## tetragonal YFeSi (P4/nmm, tetragonal)
r²SCAN results
atomic volume: 18.4 Å3/atom